## amorphous indium gallium zinc oxide with an atomic ratio of In:Ga:Zn = 1:3:6, Zn atom (with a share of the trapped electrons; neighbours O at 1.94, 2.00 and 2.03 Å; nearest metal Zn at 2.45 Å; 1.77 Å from the defect) at an O vacancy (charge 0; the missing O was bonded to 4 Zn; nearest metals Zn at 1.6 Å, Zn at 1.8 Å, Zn at 1.8 Å, Zn at 2.9 Å and Zn at 3.1 Å)
HSE06 ΔSCF on r2SCAN geometries results
remark: not checked against measurements; a learned potential made the glass
Zn 2p chemical shift in binding energy, referenced to the average of all Zn sites in the defect-free film: -0.31 eV

## amorphous Ga-Zn-O with Ga:Zn = 1:5, Zn atom (neighbours O at 1.96, 1.96, 2.00 and 2.17 Å; nearest metal Zn at 2.77 Å), quenched, defect-free, sample ID 7
LAK ΔSCF on r2SCAN geometries results
remark: not checked against measurements; a learned potential made the glass
Zn 2p chemical shift in binding energy, referenced to the average of all Zn sites in the defect-free film: 0.07 eV

## amorphous Ga-Zn-O with Ga:Zn = 1:1, Zn atom (with a share of the trapped electrons; neighbours O at 1.88, 2.09 and 2.23 Å; nearest metal Ga at 2.34 Å; 1.87 Å from the defect) at an O vacancy (charge 0; the missing O was bonded to 2 Ga and 1 Zn; nearest metals Ga at 1.4 Å, Zn at 1.9 Å, Ga at 2.0 Å, Ga at 3.3 Å and Ga at 3.4 Å)
LAK ΔSCF on r2SCAN geometries results
remark: not checked against measurements; a learned potential made the glass
Zn 2p chemical shift in binding energy, referenced to the average of all Zn sites in the defect-free film: -0.42 eV

## amorphous In-Zn-O with In:Zn = 1:2, Zn atom (with a share of the trapped electrons; neighbours O at 1.94, 1.99 and 2.17 Å; nearest metal Zn at 2.44 Å; 1.83 Å from the defect) at an O vacancy holding one H (charge -1; as H on metal; the missing O was bonded to 4 Zn; nearest metals Zn at 1.8 Å, Zn at 1.8 Å, Zn at 2.0 Å, Zn at 2.1 Å and Zn at 2.9 Å)
LAK ΔSCF on r2SCAN geometries results
remark: not checked against measurements; a learned potential made the glass; it may ionize in a larger cell; metals trap two of the electrons, and in HSE06 such forms are almost never as stable as charge +1; without the cell's charged background, about 0.2 eV higher per unit of positive charge
Zn 2p chemical shift in binding energy, referenced to the average of all Zn sites in the defect-free film: 0.17 eV

## amorphous In-Zn-O with In:Zn = 1:3, nearest metal to an H on metal at an O vacancy holding one H (charge +1)
HSE06 ΔSCF on r2SCAN geometries results
remark: not checked against measurements; a learned potential made the glass; without the cell's charged background, about 0.2 eV higher per unit of positive charge; some sites aren't minima in HSE06; some sites include a lasting rearrangement of the glass
mean Zn 2p core-level binding-energy shift over 20 Zn sites (relative to the Zn mean in the defect-free film): 0.39 eV
Zn 2p XPS binding-energy shift from the element's average in the defect-free film (lowest of 20 sites occupied by Zn): 0.08 eV
highest Zn 2p core-level shift among 20 Zn sites, relative to the mean Zn 2p binding energy of the defect-free film: 1.07 eV

## cubic ZnS, (V_S–V_Zn) defect complex, charge -2, atom: Zn with 4 S at 2.26 to 2.38 Å, 3.7 Å from the defect
r2SCAN ΔSCF results
remark: such values missed their lab check, which had only other elements
Zn 2p core-level shift (CLS) referenced to the ideal bulk crystal: -0.92 eV
initial-state Zn 2p binding-energy shift with respect to the pristine crystal: -0.91 eV
core-hole screening component of the zinc 2p XPS chemical shift vs. the defect-free crystal: -0.01 eV